Computed values

According to r2SCAN, amorphous Si57Al24Zr19 oxynitride with 49% N (remark: a learned potential made the glass) has a DC dielectric constant of 10.4. At the r2SCAN level, amorphous Si81Ca19 oxynitride with 40% N (remark: a learned potential made the glass) shows a DC dielectric constant of 8.28. According to r²SCAN+rVV10, non-crystalline AlSiOxNy (Al:Si = 61:39, O:N = 86:14) (remark: a learned potential made the glass) has a ρ of 2.866 g/cm3, a modulus of elasticity of 131 GPa, an average number of nearest neighbors per cation of 4.22, an average distance between bonded atoms of 1.752 Å and a per-atom formation energy of -2.79 eV/atom. According to r²SCAN with HSE06's shift, non-crystalline Ag0.13Ge0.19Sb0.38Te0.3 (remark: a learned potential made the glass) has an index of refraction (n) for 1550 nm light of 5.673. According to r²SCAN+rVV10, non-crystalline Ta0.59Bi0.41O2.09 (remark: a learned potential made the glass) has a ρ of 8.196 g/cm3, a modulus of elasticity of 67.2 GPa, an average number of nearest neighbors per cation of 5.73, an average distance between bonded atoms of 2.122 Å and a per-atom formation energy of -2.49 eV/atom. At the r2SCAN level, non-crystalline Al0.26Hf0.25Zr0.25Ti0.24O1.87 (remark: a learned potential made the glass) shows a DC dielectric constant of 19.7. According to r2SCAN, non-crystalline La0.63Zr0.37O1.685 (remark: a learned potential made the glass) has a DC dielectric constant of 25.4. At the r²SCAN with HSE06's shift level, amorphous In37Sn32Zn31 oxide (remark: a learned potential made the glass) shows an index of refraction (n) for 633 nm light of 2.112. At the r2SCAN level, amorphous Al53Ge47 oxide (remark: a learned potential made the glass) shows a DC dielectric constant of 9.22. According to r²SCAN with HSE06's shift, non-crystalline Ge0.3Te0.19Se0.51 (remark: a learned potential made the glass; this method failed a lab check: Tauc gap, between like materials) has a calculated Tauc bandgap Eg of 1.23 eV. According to r²SCAN+rVV10, non-crystalline Zr0.51Ba0.28Ti0.21O1.72 (remark: a learned potential made the glass) has a ρ of 5.065 g/cm3, a modulus of elasticity of 90.3 GPa, an average number of nearest neighbors per cation of 6.43, an average distance between bonded atoms of 2.313 Å and a per-atom formation energy of -3.52 eV/atom. At the r²SCAN with HSE06's shift level, non-crystalline Ge0.15Te0.78Se0.07 (remark: a learned potential made the glass) shows an index of refraction (n) for 1550 nm light of 4.443. At the r²SCAN with HSE06's shift level, non-crystalline Ge0.16As0.5Te0.34 (remark: a learned potential made the glass; this method failed a lab check: Tauc gap, between like materials) shows a calculated Tauc bandgap Eg of 0.641 eV. At the r²SCAN with HSE06's shift level, non-crystalline In0.49Ga0.34Sn0.17O1.58 (remark: a learned potential made the glass) shows an index of refraction (n) for 633 nm light of 2.049. At the r²SCAN+rVV10 level, non-crystalline Hf0.77Al0.23O1.885 (remark: a learned potential made the glass) shows a ρ of 8.328 g/cm3, a modulus of elasticity of 153 GPa, an average number of nearest neighbors per cation of 6.08, an average distance between bonded atoms of 2.064 Å and a per-atom formation energy of -3.61 eV/atom. At the r2SCAN level, amorphous Hf33Ba31La30Al6 oxide (remark: a learned potential made the glass) shows a DC dielectric constant of 17.6. According to r2SCAN, non-crystalline Ge0.11As0.23Se0.66 (remark: a learned potential made the glass) has a DC dielectric constant of 10.7. According to r2SCAN, non-crystalline Si0.82Zr0.18O2 (remark: a learned potential made the glass) has a DC dielectric constant of 5.42. At the r²SCAN with HSE06's shift level, amorphous Ge43Sn13Te39Se5 (remark: a learned potential made the glass; this method failed a lab check: Tauc gap, between like materials) shows a calculated Tauc bandgap Eg of 0.369 eV. According to r2SCAN, non-crystalline In0.38Ga0.34Zn0.28O1.36 (remark: a learned potential made the glass) has a DC dielectric constant of 13.9. At the r²SCAN+rVV10 level, amorphous Sn72In23Ga5 oxide (remark: a learned potential made the glass) shows a ρ of 6.548 g/cm3, a modulus of elasticity of 124 GPa, an average number of nearest neighbors per cation of 5.72, an average distance between bonded atoms of 2.076 Å and a per-atom formation energy of -1.77 eV/atom. According to r²SCAN+rVV10, non-crystalline Hf0.51Zr0.28Al0.11Si0.1O1.945 (remark: a learned potential made the glass) has a ρ of 7.018 g/cm3, a modulus of elasticity of 135 GPa, an average number of nearest neighbors per cation of 5.95, an average distance between bonded atoms of 2.052 Å and a per-atom formation energy of -3.56 eV/atom. At the r²SCAN with HSE06's shift level, non-crystalline Ge0.19As0.34Te0.27Se0.2 (remark: a learned potential made the glass) shows an index of refraction (n) for 1550 nm light of 3.526. At the r2SCAN level, a-Zr0.74Cu0.08Si0.18 (remark: a learned potential made the glass) shows a ρ of 6.254 g/cm3, a mean coordination number of 12.1, an average distance between bonded atoms of 3.093 Å and a per-atom formation energy of -0.287 eV/atom.